{"compound": "β-gallium oxide", "space_group": "C2/m, No. 12", "system": "Fe_Ga–In_Ga center, charge 0, spin 5/2, on the Ga site with 6 O at a mean 2.00 Å and the Ga site with 6 O at a mean 2.00 Å, about C1 symmetry, nucleus: O with 3 Ga at 1.86 to 2.09 Å and 1 Fe at 2.07 Å, 2.07 Å from the atom with the most spin", "method": "HSE06 hybrid DFT", "PAW-sphere p spin population of the atom [electrons]": 0.067}
{"compound": "wurtzite aluminum nitride", "system": "point defect S_N, charge 0, spin 1/2, about Cs symmetry, nucleus: N with 4 Al at 1.88 to 1.89 Å, 1.89 Å from the atom with the most spin", "method": "HSE06 hybrid DFT", "PAW-sphere p spin population of the atom [electrons]": 0.014}
{"compound": "ordered Hf0.5Zr0.5O2", "space_group": "Pc, No. 7", "system": "Mg_Hf–Si_Hf center, polar orthorhombic phase, Hf and Zr in alternate (001) planes, charge -1, spin 1/2, about C1 symmetry, nucleus: O with 1 Hf at 2.04 Å, 1 Zr at 2.15 Å and 1 O at 2.34 Å, with the most spin", "method": "HSE06 hybrid DFT", "remark": "this charge is never the stable one", "PAW-sphere p spin population of the atom [electrons]": 0.621}
{"compound": "α-alumina", "space_group": "R-3c, No. 167", "system": "point defect Ni_i, charge +3, spin 1/2, about Ci symmetry, nucleus: O with 1 Ni at 1.85 Å and 4 Al at 1.92 to 2.20 Å, 1.85 Å from the atom with the most spin, mean of 2 alike", "method": "HSE06 hybrid DFT", "PAW-sphere p spin population of the atom [electrons]": -0.007}